First-principles data

When NaLi$_2$Rh$_3$S$_6$ in R-3 is calculated with DFT-PBEsol, the reciprocal of the direction-averaged inverse hole effective mass is 1.251 m_e.

We ran HSE06+D3 on C6H10F6N2Si in P2/c (remark: doubtful) and found that its reciprocal of the direction-averaged inverse hole effective mass is 5.721 m_e.

When Fr2AsOF5 in I4mm (-1.6% uniaxial strain along [110]) is calculated with r2SCAN+D4 (remark: doubtful), the reciprocal of the direction-averaged inverse hole effective mass is 2.604 m_e.

We ran DFT-PBEsol on AsTaO4 in P-4m2 (remark: doubtful) and found that its reciprocal of the direction-averaged inverse hole effective mass is 0.832 m_e.

We ran WC on vacancy-ordered double perovskite PtCs2Cl6 in Fm-3m (-0.8% uniaxial strain along [110]) (remark: doubtful) and found that its reciprocal of the direction-averaged inverse hole effective mass is 3.214 m_e.

We ran DFT-PBEsol on ordered Sc$_{0.5}$In$_{0.5}$N in P3m1 and found that its reciprocal of the direction-averaged inverse hole effective mass is 0.568 m_e.

We ran rSCAN on SiSe$_2$ in I-42d (pressurized to 6 GPa) and found that its reciprocal of the direction-averaged inverse hole effective mass is 0.417 m_e.

We ran DFT-PBEsol on Ga$_2$AlB$_2$As$_5$ in Cm (-0.5% (010) biaxial strain) (remark: doubtful: the gap is so narrow that the bands may be inverted) and found that its reciprocal of the direction-averaged inverse hole effective mass is 0.324 m_e.

When Sb$_2$WO$_6$ in C2/m is calculated with DFT-r2SCAN, the reciprocal of the direction-averaged inverse hole effective mass is 2.550 m_e.

We ran HSE06+D3 on C$_7$H$_6$FN$_3$O$_4$S$_2$ in P1 (-1.2% (001) biaxial strain) (remark: doubtful) and found that its reciprocal of the direction-averaged inverse hole effective mass is 5.406 m_e.

When 1T-PtS2 in P-3m1 (+3% biaxial strain in the (10-10) plane) is calculated with rVV10 (remark: doubtful: the gap is so narrow that the bands may be inverted), the reciprocal of the direction-averaged inverse hole effective mass is 0.404 m_e.

We ran DFT-PBEsol on ZnN$_6$ in C2 (-2% (001) biaxial strain) and found that its reciprocal of the direction-averaged inverse hole effective mass is 1.631 m_e, its strain energy per atom is 2.121 meV per atom and its average in-plane stress (tensile positive) is -0.955 GPa.